At the LDA level, rhombohedral Ga3AlN3P (R3m, rhombohedral) shows a GH of 86.98 GPa, a Hill-averaged Young's modulus of 219.9 GPa, an elastic constant C11 of 293.9 GPa and an elastic constant C12 of 97.51 GPa. At the SevenNet-l3i5 (machine-learned potential) level, YTaN2O (Pmc21) shows a GH of 49.43 GPa, a Hill-averaged Young's modulus of 134.2 GPa, a ν (Hill average) of 0.357, a longitudinal sound speed in the polycrystalline material of 5.356 km s⁻¹, a transverse wave speed cT in a polycrystalline solid of 2.525 km s⁻¹ and a θD^el of 355.8 K. At the PET-OMAD-S (machine-learned potential) level, orthorhombic Sn6SiGe3 (Imm2, orthorhombic) shows a GH of 21.29 GPa, a Hill-averaged Young's modulus of 55.72 GPa, a highest zone-center phonon frequency of the computed cell of 323.7 cm^-1, an E_mix (ref. Sn3Si2 and Sn3Ge2, both Imma) of 1.955 meV per atom, a ν (Hill average) of 0.309 and an empirical-model Hv of 3.215 GPa. According to PET-OMat-S (machine-learned potential), AgCu7 (P4/mmm) has a GH of 40.46 GPa, a Hill-averaged Young's modulus of 110.2 GPa, an elastic constant C11 of 191.8 GPa, an elastic constant C12 of 85.10 GPa, an elastic constant C13 of 122.5 GPa and an elastic constant C33 of 148.6 GPa. According to MACE-MPA-0 (machine-learned potential), K4AuCuAs2 (C2/m) has a GH of 11.04 GPa, a Hill-averaged Young's modulus of 28.40 GPa, a ν (Hill average) of 0.286, a longitudinal sound speed in the polycrystalline material of 3.025 km s⁻¹, a transverse wave speed cT in a polycrystalline solid of 1.654 km s⁻¹ and a θD^el of 178.4 K. At the MACE-MPA-0 (machine-learned potential) level, orthorhombic BaLaGe2 (Cmcm, orthorhombic) shows a GH of 22.36 GPa, a Hill-averaged Young's modulus of 55.24 GPa, a highest zone-center phonon frequency of the computed cell of 162.4 cm^-1, a ν (Hill average) of 0.236, a longitudinal sound speed in the polycrystalline material of 3.349 km s⁻¹ and a transverse wave speed cT in a polycrystalline solid of 1.970 km s⁻¹. At the HSE06 level, orthorhombic Ga2BAs2Sb (Imm2, orthorhombic) shows a GH of 58.10 GPa, a Hill-averaged Young's modulus of 140.8 GPa, a ν (Hill average) of 0.212, a longitudinal sound speed in the polycrystalline material of 5.359 km s⁻¹, a transverse wave speed cT in a polycrystalline solid of 3.240 km s⁻¹ and a θD^el of 385.9 K. At the PBE0 level, rhombohedral Zr2Pt2GeSi (R3m, rhombohedral) shows a GH of 74.20 GPa, a Hill-averaged Young's modulus of 193.9 GPa, a ν (Hill average) of 0.306, a longitudinal sound speed in the polycrystalline material of 5.220 km s⁻¹, a transverse wave speed cT in a polycrystalline solid of 2.757 km s⁻¹ and a θD^el of 343.4 K. According to PET-MAD-S 1.6+D3(BJ) (machine-learned potential), orthorhombic Mg2ZnS2Te (Cmc21, orthorhombic) has a GH of 20.57 GPa, a Hill-averaged Young's modulus of 54.99 GPa, a ν (Hill average) of 0.337, a longitudinal sound speed in the polycrystalline material of 4.895 km s⁻¹, a transverse wave speed cT in a polycrystalline solid of 2.428 km s⁻¹ and a θD^el of 280.3 K. At the SevenNet-0 (machine-learned potential) level, tetragonal Ti2IrSi2 (P4/mbm, tetragonal) shows a GH of 45.42 GPa, a Hill-averaged Young's modulus of 124.3 GPa, an elastic constant C11 of 252.8 GPa, an elastic constant C12 of 171.1 GPa, an elastic constant C13 of 133.7 GPa and an elastic constant C33 of 146.6 GPa. At the PET-OMat-S (machine-learned potential) level, Pt4Se3S (P-1) shows a GH of 38.02 GPa, a Hill-averaged Young's modulus of 103.4 GPa, a highest zone-center phonon frequency of the computed cell of 372.7 cm^-1, an E_mix (ref. PtS and PtSe, both P42/m) of 2.161 meV per atom, a ν (Hill average) of 0.360 and a longitudinal sound speed in the polycrystalline material of 3.956 km s⁻¹. According to PET-MAD-S 1.6 (machine-learned potential), tetragonal MoPt2Ag (P4/mmm, tetragonal) has a GH of 78.84 GPa, a Hill-averaged Young's modulus of 203.2 GPa, an elastic constant C11 of 292.6 GPa, an elastic constant C12 of 59.36 GPa, an elastic constant C13 of 126.5 GPa and an elastic constant C33 of 232.9 GPa. At the SevenNet-l3i5 (machine-learned potential) level, cubic Pd7Te (Fm-3m, cubic) shows a GH of 32.15 GPa, a Hill-averaged Young's modulus of 90.11 GPa, an elastic constant C11 of 173.9 GPa, an elastic constant C12 of 141.4 GPa, an elastic constant C44 of 50.62 GPa and a ν (Hill average) of 0.401. At the PET-OMat-S+D3(BJ) (machine-learned potential) level, monoclinic bismuth selenoiodide (P21/m, monoclinic) shows a GH of 7.78 GPa, a Hill-averaged Young's modulus of 20.29 GPa and a ν (Hill average) of 0.304. According to SevenNet-0 (machine-learned potential), monoclinic TiNiCu2 (P21/m, monoclinic) (remark: doubtful: it relaxed to a cell whose proportions differ from the given one's by over 8%) has a GH of 27.22 GPa, a Hill-averaged Young's modulus of 76.57 GPa, a ν (Hill average) of 0.406, a longitudinal sound speed in the polycrystalline material of 4.714 km s⁻¹, a transverse wave speed cT in a polycrystalline solid of 1.873 km s⁻¹ and a θD^el of 272.2 K. At the PET-MAD-S 1.6 (machine-learned potential) level, monoclinic Y2Sc5N7 (C2/m, monoclinic) shows a GH of 144.6 GPa, a Hill-averaged Young's modulus of 338.6 GPa, a ν (Hill average) of 0.171, a longitudinal sound speed in the polycrystalline material of 8.692 km s⁻¹, a transverse wave speed cT in a polycrystalline solid of 5.476 km s⁻¹ and a θD^el of 777.0 K.